Relaxed structures from a DFT study of Si on P's site at the In core of the 30° Shockley partial in InP (F-43m)

They can include metastable forms and reference structures, such as a clean host or a free molecule. Learned potentials proposed many of the starting structures, and made any amorphous part.

The defect in the dipole's cell (In288P287Si, charge +1), relaxed in r2SCAN:
576
Lattice="22.3452 -20.4671 0.9988 21.172 20.4671 -0.9253 0 0 16.707" pbc="T T T"
P 13.011 9.774 -0.395
P 27.512 9.782 -0.254
In 15.432 10.633 -0.277
In 29.909 10.641 -0.345
P 15.464 13.198 -0.263
In 17.969 3.835 -0.15
P 17.895 6.387 -0.225
P 25.141 6.373 -0.188
In 20.312 7.227 -0.187
In 27.54 7.231 -0.241
P 20.284 9.782 -0.209
In 22.695 10.629 -0.202
P 22.699 13.185 -0.169
In 17.888 14.039 -0.18
In 25.103 14.037 -0.201
P 22.809 2.964 -0.099
In 25.209 3.819 -0.117
P 17.973 16.599 -0.09
P 25.132 16.591 -0.121
In 20.393 17.467 -0.067
In 15.862 0.441 0.037
In 22.947 0.411 0.033
P 13.524 -0.481 0.14
In 20.703 -2.985 0.174
In 13.55 -3.034 0.292
In 27.965 -3.001 0.265
P 30.53 -7.235 0.396
P 32.97 -3.76 0.423
In 11.177 -6.564 0.481
In 32.957 -6.345 0.49
P 11.228 -4.05 0.492
P 8.739 -7.286 0.616
In 6.348 -3.007 0.735
In 35.413 -2.947 0.83
P 6.392 -0.445 0.868
In 4.058 0.468 0.984
P 42.943 -0.438 1.081
In 40.548 0.427 1.138
P 35.597 -0.391 1.225
P 4.409 3.001 1.239
In 6.862 3.831 1.302
P 6.923 6.386 1.42
In 35.923 3.903 1.515
P 9.975 -0.637 1.63
P 35.971 6.448 1.555
In 9.362 7.202 1.618
P 11.894 2.917 1.718
P 33.519 3.129 1.697
In 31.136 7.303 1.719
P 31.131 9.842 1.733
In 11.799 10.661 1.671
In 14.305 3.82 1.848
P 14.248 6.374 1.769
P 28.756 6.4 1.842
P 16.655 9.785 1.82
In 26.308 10.632 1.842
In 28.805 3.846 1.926
P 21.525 6.375 1.909
In 16.669 7.227 1.853
In 23.933 7.224 1.901
P 23.904 9.78 1.884
In 19.073 10.63 1.879
P 19.093 13.189 1.91
P 26.305 13.185 1.873
In 21.507 14.043 1.929
P 31.255 -0.46 2.029
P 19.185 2.974 1.96
P 26.419 2.97 1.978
In 21.596 3.821 1.98
P 21.571 16.601 2.017
In 23.981 17.468 1.993
P 24.164 -0.446 2.131
In 12.245 0.407 2.144
In 19.354 0.426 2.141
In 26.555 0.416 2.114
In 21.939 -16.618 2.238
P 16.953 -0.428 2.187
P 19.528 -17.482 2.282
P 22.007 -14.061 2.328
In 24.425 -13.211 2.337
In 21.995 -6.394 2.342
P 21.917 -3.84 2.271
In 17.104 -2.98 2.299
In 24.327 -2.999 2.287
In 33.499 0.657 2.325
In 17.205 -13.183 2.392
P 24.446 -10.653 2.371
P 17.203 -10.633 2.422
In 19.613 -9.79 2.373
In 26.869 -9.812 2.418
P 26.855 -7.252 2.39
P 19.582 -7.237 2.358
In 14.754 -6.399 2.445
P 14.71 -3.845 2.407
P 29.222 -3.846 2.375
In 31.643 -2.974 2.426
In 29.28 -6.408 2.464
In 9.964 -3.1 2.475
P 31.729 -10.691 2.564
In 12.375 -9.808 2.566
P 12.357 -7.262 2.607
P 34.166 -7.231 2.611
In 7.533 -6.437 2.713
In 36.597 -6.407 2.818
P 7.562 -3.886 2.772
In 7.822 0.428 2.8
P 36.662 -3.84 2.902
In 39.109 -3.016 3
P 2.97 -0.439 3.09
In 0.583 0.436 3.14
P 39.363 -0.461 3.212
In 36.977 0.379 3.298
P 8.135 2.927 3.375
P 37.101 2.96 3.553
In 10.593 3.722 3.744
P 10.585 6.305 3.73
In 34.774 7.282 3.659
In 32.373 3.991 3.818
P 32.348 6.517 3.8
In 13.002 7.206 3.838
P 13.008 9.778 3.777
In 29.922 10.665 3.835
In 27.547 7.249 3.931
P 27.522 9.8 3.923
In 15.432 10.629 3.899
P 15.46 13.193 3.916
P 15.53 2.965 3.972
P 30.034 2.971 3.986
In 17.954 3.817 4.032
P 17.889 6.373 3.954
P 25.149 6.381 3.99
In 20.306 7.222 3.991
P 20.287 9.78 3.969
In 22.699 10.633 3.975
P 22.715 13.193 4.007
In 17.883 14.034 4
In 25.123 14.053 3.975
P 22.815 2.97 4.078
In 25.212 3.826 4.058
P 17.951 16.594 4.092
P 25.193 16.614 4.054
In 20.371 17.459 4.113
P 27.737 -0.456 4.228
P 20.585 -0.437 4.22
In 15.666 0.422 4.239
In 22.977 0.42 4.214
In 30.122 0.393 4.159
P 23.132 -17.475 4.323
In 25.554 -16.612 4.333
In 18.323 -16.622 4.38
P 25.63 -14.057 4.43
In 20.803 -13.205 4.423
P 23.208 -7.244 4.438
In 18.38 -6.392 4.449
P 18.315 -3.84 4.383
P 25.557 -3.85 4.388
In 20.715 -2.989 4.354
In 27.976 -3.005 4.435
P 13.226 -0.436 4.369
P 18.392 -14.062 4.464
In 28.057 -13.211 4.5
P 20.815 -10.647 4.459
P 28.093 -10.65 4.518
In 16.005 -9.792 4.522
In 23.231 -9.801 4.456
P 15.976 -7.243 4.517
In 25.629 -6.407 4.468
In 13.478 -2.985 4.474
P 13.603 -10.647 4.619
In 30.522 -9.803 4.633
P 30.534 -7.228 4.574
P 32.989 -3.738 4.558
In 11.114 -6.353 4.668
In 32.955 -6.328 4.668
P 11.059 -3.764 4.686
P 8.733 -7.253 4.795
In 6.436 -3 4.903
In 35.456 -2.991 5.001
P 6.731 -0.441 4.993
In 4.285 0.428 5.13
In 33.596 0.652 5.137
P 42.89 -0.447 5.274
In 40.509 0.429 5.336
P 35.842 -0.477 5.435
P 4.444 2.981 5.406
In 6.884 3.815 5.46
P 6.934 6.376 5.584
In 35.961 3.909 5.654
P 35.984 6.452 5.73
In 9.366 7.202 5.788
In 11.797 10.664 5.844
P 11.842 2.883 5.924
P 33.577 3.104 5.871
P 14.234 6.35 5.945
In 31.135 7.306 5.902
P 31.13 9.845 5.914
In 14.276 3.788 6.034
In 28.809 3.843 6.046
P 28.756 6.399 6.011
In 16.657 7.214 6.029
P 16.65 9.775 5.996
In 26.305 10.628 6.019
P 19.19 2.975 6.135
P 21.525 6.377 6.085
In 23.933 7.225 6.075
P 23.901 9.779 6.061
In 19.07 10.624 6.053
P 19.096 13.184 6.085
P 26.298 13.179 6.056
In 21.509 14.042 6.101
P 31.488 -0.378 6.237
P 26.423 2.97 6.151
In 21.598 3.823 6.155
P 21.579 16.601 6.181
In 23.987 17.478 6.15
P 16.972 -0.437 6.287
P 24.165 -0.444 6.324
In 19.366 0.426 6.28
In 26.556 0.417 6.305
In 21.931 -16.613 6.416
P 19.519 -17.481 6.454
P 22.004 -14.056 6.505
In 24.421 -13.198 6.515
P 24.449 -10.641 6.547
P 19.584 -7.233 6.542
In 21.997 -6.393 6.523
P 14.71 -3.854 6.534
P 21.923 -3.838 6.454
P 29.258 -3.819 6.539
In 17.102 -2.987 6.458
In 24.335 -2.997 6.461
In 17.217 -13.179 6.564
P 17.207 -10.629 6.606
In 19.617 -9.787 6.553
In 26.874 -9.799 6.599
P 26.869 -7.238 6.566
In 14.759 -6.406 6.602
In 29.296 -6.386 6.644
In 31.682 -2.923 6.577
In 12.104 0.401 6.563
P 31.73 -10.691 6.74
In 12.374 -9.813 6.696
P 12.36 -7.269 6.695
P 34.162 -7.227 6.783
In 7.527 -6.45 6.906
In 9.928 -3.099 6.915
In 36.599 -6.425 7.006
P 7.53 -3.904 6.995
P 36.662 -3.862 7.096
In 39.101 -3.014 7.189
P 2.997 -0.427 7.185
In 7.68 0.443 7.225
In 0.601 0.436 7.272
P 39.352 -0.457 7.435
In 36.99 0.456 7.505
P 8.091 2.961 7.576
P 9.932 -0.628 7.74
P 37.121 3.006 7.727
In 34.771 7.306 7.821
In 10.562 3.74 7.941
In 32.359 3.941 7.936
P 10.576 6.316 7.908
P 13.011 9.77 7.944
P 32.362 6.478 7.969
In 13 7.203 8.01
In 29.908 10.642 8.017
P 15.556 2.972 8.146
P 17.893 6.388 8.13
In 27.541 7.231 8.103
P 20.283 9.783 8.147
P 27.512 9.783 8.1
In 15.433 10.625 8.078
P 15.467 13.189 8.101
P 30.009 3.017 8.151
In 17.966 3.837 8.204
In 25.209 3.822 8.229
P 25.141 6.376 8.167
In 20.31 7.228 8.166
In 22.694 10.63 8.152
P 22.699 13.186 8.187
In 17.89 14.036 8.175
In 25.103 14.038 8.153
P 25.132 16.592 8.233
In 30.181 0.472 8.264
P 22.81 2.967 8.255
P 17.979 16.597 8.261
In 20.398 17.466 8.286
P 20.545 -0.431 8.404
P 27.81 -0.443 8.385
In 15.86 0.441 8.391
In 22.95 0.414 8.396
P 23.138 -17.475 8.491
In 25.563 -16.614 8.494
In 20.705 -2.983 8.53
P 13.522 -0.481 8.494
In 18.355 -16.608 8.561
P 18.401 -14.052 8.641
P 25.633 -14.058 8.596
In 20.811 -13.199 8.602
P 20.823 -10.642 8.636
In 23.238 -9.795 8.635
P 23.219 -7.238 8.614
In 18.368 -6.385 8.627
In 25.639 -6.397 8.644
P 18.297 -3.83 8.561
P 25.574 -3.838 8.558
In 13.549 -3.034 8.647
In 27.996 -3.001 8.602
In 28.063 -13.223 8.668
P 28.094 -10.658 8.693
In 15.992 -9.783 8.697
P 15.958 -7.23 8.697
P 32.957 -3.75 8.712
P 13.578 -10.613 8.793
In 30.521 -9.807 8.812
P 30.53 -7.232 8.753
In 11.176 -6.564 8.836
P 11.227 -4.05 8.847
In 32.954 -6.342 8.853
P 8.739 -7.285 8.974
In 6.348 -3.007 9.089
In 35.409 -3.033 9.177
P 6.392 -0.445 9.223
In 4.059 0.468 9.342
P 35.712 -0.457 9.547
P 42.948 -0.44 9.452
In 40.557 0.428 9.521
P 4.407 3.001 9.594
In 6.861 3.829 9.655
In 35.989 3.934 9.825
P 6.921 6.383 9.774
In 33.535 0.667 9.932
P 35.978 6.467 9.894
P 9.975 -0.637 9.982
P 33.57 3.154 10.049
In 9.361 7.198 9.971
In 11.801 10.649 10.014
P 11.893 2.917 10.071
P 14.245 6.376 10.12
In 31.146 7.287 10.069
P 31.135 9.829 10.091
In 14.303 3.822 10.201
In 28.795 3.854 10.236
P 28.758 6.404 10.19
In 16.666 7.228 10.209
P 16.652 9.786 10.179
P 23.902 9.781 10.238
In 19.07 10.631 10.234
In 26.306 10.632 10.194
P 26.305 13.186 10.227
P 19.183 2.975 10.313
P 26.42 2.967 10.324
In 21.592 3.824 10.331
P 21.522 6.378 10.262
In 23.929 7.227 10.253
P 19.091 13.19 10.268
In 21.505 14.042 10.284
In 23.98 17.467 10.348
P 31.362 -0.429 10.416
P 21.571 16.601 10.373
P 16.949 -0.428 10.541
P 24.194 -0.442 10.483
In 12.244 0.408 10.498
In 19.349 0.427 10.494
In 26.593 0.415 10.459
P 19.534 -17.479 10.638
In 21.947 -16.615 10.594
P 21.933 -3.834 10.622
In 24.348 -2.996 10.634
P 22.009 -14.058 10.683
In 17.22 -13.174 10.738
In 24.428 -13.207 10.691
P 24.449 -10.648 10.724
In 19.619 -9.785 10.725
P 19.588 -7.232 10.71
P 26.866 -7.242 10.743
In 22.001 -6.389 10.695
P 29.25 -3.822 10.704
In 17.104 -2.979 10.654
P 17.207 -10.626 10.773
In 26.872 -9.803 10.773
In 14.754 -6.401 10.798
In 29.294 -6.391 10.829
P 14.71 -3.846 10.761
In 9.963 -3.1 10.829
In 31.701 -2.991 10.803
P 31.728 -10.697 10.919
In 12.376 -9.812 10.916
P 12.357 -7.265 10.96
P 34.164 -7.257 10.957
In 7.532 -6.434 11.068
P 7.561 -3.884 11.127
In 36.585 -6.407 11.175
In 7.824 0.429 11.154
P 36.674 -3.838 11.264
In 39.104 -3.018 11.345
P 2.971 -0.44 11.449
In 0.585 0.435 11.507
P 39.297 -0.448 11.576
In 36.938 0.48 11.663
P 8.136 2.926 11.729
P 37.108 3.026 11.907
In 34.782 7.276 12.009
In 10.594 3.722 12.098
P 10.585 6.303 12.083
P 32.363 6.473 12.149
P 13.006 9.776 12.131
In 32.326 3.944 12.16
In 13.003 7.207 12.191
In 29.922 10.663 12.185
P 15.528 2.968 12.326
P 29.99 3.004 12.337
P 17.887 6.374 12.309
P 25.146 6.382 12.339
In 20.304 7.223 12.345
In 27.543 7.249 12.28
P 20.285 9.781 12.323
P 27.522 9.8 12.274
In 15.425 10.638 12.256
In 22.697 10.634 12.33
P 15.45 13.203 12.277
In 25.123 14.052 12.329
P 22.812 2.969 12.426
In 17.953 3.818 12.386
In 25.207 3.828 12.403
P 22.715 13.193 12.362
In 17.874 14.041 12.354
P 17.945 16.604 12.445
P 25.193 16.613 12.409
In 30.155 0.464 12.513
In 20.366 17.46 12.467
P 27.791 -0.454 12.573
P 20.585 -0.438 12.568
In 15.663 0.424 12.592
In 22.977 0.418 12.554
P 23.131 -17.476 12.681
In 18.354 -16.601 12.737
In 25.553 -16.615 12.689
P 18.319 -3.84 12.734
P 25.576 -3.841 12.739
In 20.721 -2.99 12.704
P 13.224 -0.436 12.722
P 25.625 -14.061 12.784
P 18.396 -14.046 12.819
In 20.81 -13.197 12.777
P 20.818 -10.64 12.812
In 23.235 -9.795 12.809
P 23.214 -7.238 12.791
In 18.38 -6.393 12.801
In 25.636 -6.401 12.82
In 13.477 -2.985 12.828
In 28.006 -3.015 12.783
In 28.051 -13.219 12.853
P 28.083 -10.662 12.872
In 16.004 -9.794 12.874
P 30.531 -7.255 12.927
P 15.976 -7.246 12.869
Si 32.977 -3.752 12.921
P 13.601 -10.654 12.97
In 30.51 -9.814 12.986
In 11.114 -6.355 13.022
In 32.954 -6.323 13.019
P 11.059 -3.766 13.039
P 8.733 -7.255 13.148
In 6.435 -2.999 13.257
P 6.735 -0.441 13.347
In 35.398 -3.009 13.361
In 4.29 0.427 13.485
P 42.862 -0.444 13.626
P 35.726 -0.429 13.745
In 40.476 0.434 13.694
P 4.445 2.98 13.76
In 6.885 3.813 13.814
P 6.933 6.373 13.937
In 35.979 3.926 14.032
P 35.976 6.462 14.093
In 9.366 7.2 14.142
P 33.558 3.149 14.244
In 31.137 7.295 14.247
In 11.801 10.657 14.207
In 33.544 0.654 14.255
P 11.843 2.885 14.279
P 14.232 6.354 14.303
P 16.647 9.778 14.349
P 31.131 9.835 14.258
In 14.276 3.792 14.389
In 28.778 3.86 14.427
P 21.525 6.375 14.437
P 28.751 6.408 14.363
In 16.656 7.217 14.383
In 23.933 7.223 14.429
P 23.901 9.777 14.414
In 19.067 10.627 14.407
In 26.305 10.626 14.372
P 19.092 13.187 14.435
P 26.299 13.178 14.409
P 19.191 2.974 14.486
P 26.405 2.967 14.498
In 21.599 3.821 14.507
In 21.507 14.043 14.454
P 21.575 16.603 14.535
In 23.985 17.477 14.504
P 16.971 -0.437 14.638
P 31.351 -0.433 14.647
In 19.366 0.425 14.629
In 26.547 0.413 14.635
P 24.159 -0.448 14.661
P 19.514 -17.478 14.818
In 21.93 -16.612 14.774
P 21.926 -3.839 14.806
In 17.103 -2.988 14.809
In 24.339 -3.001 14.812
P 22.001 -14.056 14.861
In 17.216 -13.177 14.923
In 24.418 -13.2 14.869
P 24.445 -10.644 14.901
In 19.616 -9.787 14.907
P 19.583 -7.234 14.895
P 26.863 -7.243 14.921
In 21.997 -6.394 14.876
P 14.71 -3.856 14.887
P 29.221 -3.827 14.925
In 12.105 0.403 14.917
P 17.204 -10.628 14.961
In 26.869 -9.803 14.951
P 12.36 -7.273 15.048
In 14.759 -6.409 14.956
In 29.293 -6.395 14.988
In 31.673 -3.02 14.958
P 31.73 -10.696 15.092
In 12.375 -9.819 15.051
P 34.162 -7.25 15.14
In 7.527 -6.449 15.257
P 7.53 -3.904 15.348
In 9.929 -3.099 15.268
In 36.579 -6.395 15.36
P 36.657 -3.823 15.457
In 39.091 -3.009 15.547
P 2.995 -0.427 15.534
In 0.598 0.436 15.615
In 7.683 0.444 15.579
P 39.28 -0.444 15.775
In 36.908 0.474 15.904
P 8.092 2.962 15.931
P 9.934 -0.628 16.094
P 37.1 3.021 16.109
In 34.764 7.302 16.199
In 10.563 3.741 16.296
P 10.577 6.317 16.263
P 32.35 6.488 16.322
In 32.322 3.953 16.359
In 13 7.206 16.371
P 15.558 2.972 16.499
P 29.975 3.02 16.515
P 27.738 -0.45 16.734
In 30.094 0.477 16.677
P 23.138 -17.477 16.845
In 25.563 -16.615 16.846
P 20.542 -0.433 16.752
In 18.34 -16.606 16.923
P 25.632 -14.06 16.949
P 18.296 -3.832 16.913
P 25.551 -3.848 16.924
P 18.394 -14.051 17
In 20.806 -13.2 16.958
In 28.063 -13.225 17.019
P 28.092 -10.661 17.045
P 20.818 -10.645 16.991
In 23.233 -9.8 16.989
P 23.212 -7.244 16.968
In 18.366 -6.387 16.981
In 25.631 -6.405 16.996
In 15.989 -9.785 17.055
P 15.957 -7.232 17.051
P 13.576 -10.616 17.15
In 30.521 -9.809 17.159
